Simulation summary

[RPBE//rev-vdW-DF2] CHCCH adsorbed on the N/Ti termination of TiN(100) (remark: the same calculation in rev-vdW-DF2 missed its lab check): ΔE_form (ref. CH4(g) and H2(g)) = 5.96 eV
[DFT (r2SCAN)] gallium monoarsenide (GaAs), substitutional carbon impurity at the arsenic site next to an arsenic antisite on the gallium site, C3v-symmetric defect, net charge -1 (remark: the cell may be too small): ⟨d(C–Ga)⟩ (defect C, 3 neighbors, 64-site cell, 1 k-point) = 2.063 Å, total spin moment m_spin = 0 μB
[DFT (r2SCAN)] amorphous InGaZnO4 of low density (5.24 g/cm³), O atom (bonded to 2 In and 1 Zn; 3.95 Å from the defect) at interstitial H (charge -1; as a hydroxyl; nearest metals Zn at 2.4 Å, Zn at 2.4 Å, Ga at 2.7 Å, In at 3.0 Å and Zn at 3.4 Å) (remark: not checked against measurements; a learned potential made the glass; metals trap two of the electrons, and in HSE06 such forms are almost never as stable as charge +1; includes a lasting rearrangement of the glass; without the cell's charged background, about 0.2 eV higher per unit of positive charge; with the core hole its sign may differ): ΔE_B(O 1s, initial state) with respect to the pristine-film O average = -0.47 eV, O 1s binding energy shift without final-state effects, relative to the same atom in the absence of the defect = -0.25 eV
[BEEF-vdW on rescaled rev-vdW-DF2 geometries] Ge in place of one W atom in the top plane of the W(100) surface (remark: the same calculation in rev-vdW-DF2 missed its lab check on pure metals): ΔE_sub (Ge from Ge(s), W to W(s)) = -1.63 eV, segregation energy relative to the equivalent site 4.6 Å below the surface (negative if this site is favored) = -3.22 eV
[r2SCAN+rVV10] ordinary Ga–O bond in the vicinity of the interface of amorphous HfO2 on amorphous InGaZnO4, 1.4 Å into the amorphous InGaZnO4 from interface 1, total charge 0, reaction: among the atoms of Ga-O + HF, a step that breaks Ga-O, In-O, In-O, In-O, In-F, In-O, In-O, Zn-O, Zn-O, O-Hf, O-Hf and Hf-O and forms Ga-F, Ga-O, Ga-O, Ga-O, In-O, In-O, In-O, In-O, Zn-O, O-Hf, Hf-O, Hf-O and Hf-H (remark: one path at one site in one model; may include a change elsewhere in the stack; not checked against measurements): E_IS relative to neutral site + HF(g) = -1.35 eV, FS energy referenced to the separated reactants, neutral site and gas-phase HF = -0.21 eV
[rev-vdW-DF2//r2SCAN+rVV10] amorphous Al2O3 with 7.2 OH per nm², carrying the product of Mo(C6H6)2 → Mo(C6H6)* + C6H6, reaction Mo(C6H6)* + H2 → MoH(C6H6·H)*, 1.11 nm² cell (remark: not checked against measurements; one patch of a glass that a learned potential made; the precursor's own reaction is doubtful; the slab has a lower form): ΔE_r for forming the adsorbed products from the non-interacting reactants = 0.15 eV
[r2SCAN+rVV10] hydroxylated m-ZrO2(-111) slab carrying 4.5 bridging OH per nm², reaction O-[C4H12NSi]* + Hf(NMe2)4 → O-Hf(NMe2)3* + [C4H12NSi]NMe2* (Hf(NMe2)4 = tetrakis(dimethylamido)hafnium) at a full inhibitor layer of bis(dimethylamino)dimethylsilane (bound by SiMe2(NMe2)2 + H* → SiC4H12N* + C2H7N; 2.3 per nm²), less one molecule per cell,, 1.33 nm² periodic slab model (remark: not checked against measurements; an unconfirmed saddle): apparent barrier (transition state vs. separated reactants) = 1.77 eV, surface reaction barrier starting from the adsorbed state = 3.76 eV
[TASK on r2SCAN geometries] SiGe (space group F-43m) doped with 8.7×10²⁰ cm⁻³ Al occupying 3.7% of the Si sublattice, ordered alloy supercell, periodic charge-neutral doping, pristine r2SCAN lattice constants, SOC not included (remark: the same calculation in HSE06 missed its lab check): optical m* for p-type carriers = 0.308 m_0, bare plasma frequency ω_p = 1.97 eV
[DFT (r2SCAN)] O interstitial in 5:1:3 (In:Ga:Zn) amorphous In-Ga-Zn oxide, charge 0, as a peroxide ion, with O bonded to Zn at 2.02 Å, Zn at 2.10 Å, In at 2.23 Å, and O bonded to Zn at 2.00 Å, In at 2.31 Å (remark: a learned potential made the glass): O–O bond length = 1.479 Å, highest harmonic vibrational frequency of the defect atoms (host fixed) = 864 cm-1, average Bader effective charge of the O in question = -0.71 e
[transition-state theory on rev-vdW-DF2//r2SCAN+rVV10] amorphous Si2N2O with surface coverages of 1.7 nm⁻² for NH2, 3.4 nm⁻² for OH and 3.4 nm⁻² for NH, reaction BuSH → SBu* + H* (by S-H scission, opening one of the surface's Si-N bonds; BuSH = butanethiol), 1.18 nm² surface unit cell, gas-phase pressure of 10 Pa (remark: this method missed its lab check on sticking probabilities; its edge-sharing tetrahedra may be unusually reactive; one patch of a glass that a learned potential made; the product can fall back, so it assumes a further step that takes 1 s; the slab has a lower form; with estimated vibrations): common logarithm of the net per-site reaction rate in s⁻¹ at 150 °C, competition from other reactions ignored = -11.7, common logarithm of the net per-site reaction rate in s⁻¹ at 250 °C, competition from other reactions ignored = -9.7, common logarithm of the net per-site reaction rate in s⁻¹ at 350 °C, competition from other reactions ignored = -9.2, common logarithm of the net per-site reaction rate in s⁻¹ at 450 °C, competition from other reactions ignored = -9.9
[ωB97M-V/C-PCM//B3LYP-D4] HF-induced splitting of the Si–N bond in a water-solvated silicon nitride cluster (Si(NH2)2F-NHSiH3), no further explicit waters, etchant at 1 mol/L, associative path (remark: this method missed its lab check; the change with temperature is unreliable; probably overstates the barrier, as another protonated group would leave first; ωB97M-V's Si-N barriers are far below those from measured etch rates): log10 of the Eyring rate constant per bond (s⁻¹) at 80 °C and 1 M etchant = -5.8
[RPA@PBEsol//r2SCAN+rVV10] OH-covered am-SiO2 in a rearranged geometry, with 4.1 × 10¹⁴ OH/cm² replaced by F, reaction OH(surface) + HF(g) → F(surface) + H2O(g), in-plane supercell area: 1.45 nm2 (remark: not checked against measurements; a rebuilt layer, which a real surface needn't reach; one patch of a glass that a learned potential made): mean energy of reaction for building up this coverage from zero = -0.34 eV
[r2SCAN+rVV10] pristine Ru(0001), reaction [C2H5O]* + Hf(NEtMe)4 → NEtMe* + [C2H5O]Hf(NEtMe)3 (Hf(NEtMe)4 = tetrakis(ethylmethylamido)hafnium) at a full inhibitor layer of ethanol (bound by EtOH → C2H5O* + ½ H2; 5.7 per nm²), 1.57 nm² periodic slab model (remark: not checked against measurements): ΔE_r for forming the adsorbed products from the non-interacting reactants = -0.74 eV
[HSE06 on r2SCAN geometries] a-InGaO (In:Ga = 3:1), O atom (bonded to 3 In at 2.07 to 2.18 Å), undefected host, quenched structure no. 2 (remark: such values missed their lab check; a learned potential made the glass): electric quadrupole coupling constant C_Q of the O-17 nucleus = 2.91 MHz
[DFT (r2SCAN)] wurtzite Al0.75Sc0.25N with Ca on 2.08% of the cation sites and Si on 2.08% of the cation sites, stress-free, one quasi-random Al34Sc12SiCaN48 cell, single domain (remark: not checked against measurements): piezoelectric tensor element e33 = 2.08 C/m², piezoelectric tensor element e31 = -0.66 C/m², piezoelectric tensor element e15 = -0.29 C/m², e31,f = -1.68 C/m²
[RPBE//rev-vdW-DF2] adsorbed P atom on NiAl(110) with mixed Al–Ni termination (remark: the same calculation in rev-vdW-DF2 missed its lab check): ΔE_form (ref. PH3(g) and H2(g)) = -0.68 eV
[RPBE//r2SCAN+rVV10] ZnF2(110) slab, reaction Zn(CH3)* + F* + Al(CH3)3(g) → Zn(CH3)2* + AlF(CH3)2(g) at a top Zn atom (originally bonded to 5 F), in-plane supercell area: 1.65 nm2 (remark: not checked against measurements; a state may be metastable): reaction energy of the ligand uptake step = 0.54 eV
[ωB97M-V//ωB97X-D3(BJ)] gaseous Ru(C2H4), name: (ethylene)ruthenium (remark: the singlet is spin-contaminated, so the true gap is probably about twice this): S–T gap E_singlet − E_triplet (without ZPVE) = 0.31 eV
[transition-state theory on r2SCAN+rVV10] otherwise uncovered silicon (001) surface with 2×1 periodicity, reaction BH* → B* + H* (decomposition of an adsorbed fragment; the group's H moves to a surface Si atom that is bonded to its site) bridging neighbouring atoms of two dimers in one row (Si and Si), 2.36 nm² simulation cell (remark: this method missed its lab check on barriers; a higher saddle may lie on the way; a spin crossing wasn't calculated; a state with two lone dangling bonds may have a lower, spin-polarized form; its electronic state is in doubt; the surface rearranged as it relaxed): log10(k/s⁻¹) at 400 °C = -0.8, log10(k/s⁻¹) at 600 °C = 2.6, log10(k/s⁻¹) at 800 °C = 4.7, log10(k/s⁻¹) at 1000 °C = 6.2
[BEEF-vdW on rev-vdW-DF2 geometries] (-111) face of bare monoclinic HfO2, ordered monolayer of the thiol C2H6S (R-SH → RS* + H*, R = ethyl, H* on a surface anion) (remark: this kind of calculation missed its lab check; at one density or more, protons moved, so the layer isn't quite the equation's product): preferred areal density based on per-molecule energy (2.29 versus 4.58) = 2.29 molecules/nm²
[scalar-relativistic r2SCAN] isolated neutral Al–I diatomic system, lowest-energy electronic solution found, vs. two non-interacting atoms (remark: not checked against measurements): interaction energy at a separation of 2 Å = -1.341 eV, interaction energy at a separation of 2.2 Å = -3.160 eV
[transition-state theory on optB88-vdW//r2SCAN+rVV10 (no better than guessing on published processes)] TiN(111), with a full layer of O in the places of the next N, and H on one O in three versus amorphous SiO2 with 4.1 OH per nm², initial uptake of MoCl5 after the inhibitor (dimethylamino)trimethylsilane (100 Pa; a full layer wherever it stays), precursor at 10 Pa (remark: r2SCAN+rVV10 missed its lab check on sticking probabilities; first steps on ideal surfaces, not a film's selectivity; one patch of a glass that a learned potential made; the slab has a lower form; this approach missed its lab check on selectivity; uptake on oxidised TiN is rough): decades of uptake selectivity, oxidised TiN over SiO2, at 250 °C = 13.7
[r2SCAN+rVV10] polar Pca2₁ ZrO2 with cation-site fractions of 3.12% Ca and 6.25% Ta, 0 GPa, Zr29Ta2CaO64 quasirandom supercell, single configuration, single domain, 1-axis on the long axis, 3-axis on the polarization vector as defined from cubic fluorite (remark: not checked against measurements): C44 = 86 GPa, C55 = 88 GPa, C66 = 125 GPa
[DFT (r2SCAN)] C dangling bond (backed by three Si) with added F near the interface of nitrided SiO2 on the polar faces of 4H-SiC, 1.0 Å into the 4H-SiC from interface 2, the C face, (000-1), of 4H-SiC against nitrided SiO2 (remark: one site in one model; the site was built around H, so may be tight; a lower structure may be missing; not checked against measurements): binding energy E_b referenced to an isolated F atom, positive for a bound state, with the defect charge unchanged at 0 = 3.67 eV, fluorine binding energy referenced to the isolated atom (ε_F = E_VBM of 4H-SiC, positive if favorable) = 3.67 eV, BE w.r.t. free F atom (positive = bound, midgap E_F in 4H-SiC) = 3.67 eV, F binding energy E_b (free-atom reference, positive if bound, E_F at the 4H-SiC CBM) = 2.40 eV
[r2SCAN+rVV10 on rescaled rev-vdW-DF2 geometries] interstitial B atom just below the stepped (321) surface of molybdenum, 1.8 × 10¹⁴ B atoms/cm², most stable position in the 2.15–4.3 Å depth range (remark: the same calculation in rev-vdW-DF2 missed its lab check on pure metals): incorporation energy of B with μ_B = E(BH3) − 3/2 E(H2) (gas-phase molecules, negative when exothermic) = 0.55 eV, energy referenced to boron adsorbed on the surface = 1.86 eV
[r2SCAN+rVV10] bare GaN(10-10), C atom (in C4H12NSi; bonded to 3 H and N; one of 2 alike) of reacted SiMe3(NMe2) (split into C4H12NSi (on Ga and N) and CH3 (on Ga)), coverage 1.01 per nm² (remark: other products may be lower): length of the C–H bond = 1.09 Å, length of the C–N bond = 1.49 Å, height above the topmost non-hydrogen atom of the adsorbate-free surface = 2.5 Å
[harmonic transition-state theory on RPBE//rev-vdW-DF2] the reaction SiH2OCH(CH2N(CH3)2)(CH3)* → dmap* + SiH2* on Ni(111), dmap: 1-dimethylamino-2-propoxide: base-10 logarithm of the forward reaction rate constant in s⁻¹ at 200 °C = 1.6, base-10 logarithm of the forward reaction rate constant in s⁻¹ at 300 °C = 3.6, base-10 logarithm of the forward reaction rate constant in s⁻¹ at 400 °C = 5.0, log10 of the reverse rate coefficient in s⁻¹ per surface site at 300 °C, for unit coverages of the reacting species = 7.0
[detailed balance with unit sticking on rev-vdW-DF2] AlHCl2 adsorbed on the Al/Sc termination of Al3Sc(111) (remark: this method missed its lab check on binding energies): log10(k_d/s⁻¹) for desorption at 200 °C = -0.8, log10(k_d/s⁻¹) for desorption at 300 °C = 2.2, log10(k_d/s⁻¹) for desorption at 400 °C = 4.2
[ωB97M-V//ωB97X-D3(BJ)] the gas-phase dissociative ionization e⁻ + CHF2OCH3 → CHF2OCH2⁺ + H + 2 e⁻, parent molecule: difluoromethyl methyl ether: reaction threshold energy from thermochemistry at 0 K = 11.92 eV
[HSE06 on r2SCAN geometries] GaAs (space group F-43m) doped with 8.1×10²⁰ cm⁻³ Mg occupying 3.7% of the Ga sublattice, periodic dopants in charge state q = 0, undoped lattice parameters from r2SCAN, w/o SOC (remark: this method missed its lab check): calculated hole-induced band gap change in the pristine host (jellium model, equal carrier density) = -0.024 eV, optical gap widening in a charged cell of the undoped host with as many holes and a uniform negative background = 0.465 eV, optical effective mass of the undoped host with the same number of holes in a jellium background = 0.404 m_0, ħω_p (unscreened, undoped host with jellium background, equal hole density) = 1.67 eV
[transition-state theory on r2SCAN+rVV10] amorphous MoO3 with 4.1 OH per nm² (a model of molybdenum's native oxide), reaction C3H9Si* + H2 → C3H10Si + H* at a full inhibitor layer of (dimethylamino)trimethylsilane (bound by SiMe3(NMe2) + H* → SiC3H9* + C2H7N; 2.7 per nm²), 1.46 nm² cell, gas at 10 Pa (remark: this method missed its lab check on layers' densities and losses; one patch of a glass that a learned potential made; the loss may only thin the layer; with estimated vibrations): common logarithm of the net per-site reaction rate in s⁻¹ at 150 °C, competition from other reactions ignored = -26.2, common logarithm of the net per-site reaction rate in s⁻¹ at 250 °C, competition from other reactions ignored = -20.7, common logarithm of the net per-site reaction rate in s⁻¹ at 350 °C, competition from other reactions ignored = -17.0, common logarithm of the net per-site reaction rate in s⁻¹ at 450 °C, competition from other reactions ignored = -14.3
[hybrid DFT (HSE06)] zinc-blende GeSi, substitutional calcium impurity at the germanium site, μ_i = μ_i(pure element) for every species (remark: not converged with the cell's size; not checked against measurements): ΔH_f (E_F = E_VBM + E_g/2) = 3.08 eV, favoured charge state with the Fermi energy at the middle of the band gap = -1 e, defect formation energy ΔH_D,q (q = 0, E_F = E_V) = 3.28 eV, defect formation energy ΔH_D,q (q = -1, E_F = E_V) = 3.63 eV